First-principles data

According to SevenNet-0 (machine-learned potential), the (110) surface of Mg2V2O7 in C2/m (15.1 Å film) has a surface energy per unit area of 0.54 J/m2. According to r2SCAN+D3(BJ), an ultrathin sheet of rhombohedral SSe3Sn2 in R-3m (N = 2 layers) has a cleaving energy of 0.28 J/m2. At the DFT (PBEsol) level, Cd3Hg3S2Se4 in P1 shows a V/N of 27.4 Å^3/atom. At the BEEF-vdW level, a neutral Ti-on-In antisite in Ti6InBi in Pm-3 (32-atom cell) shows a DOS within ~0.4 eV of EF of 1.466 states/eV per atom.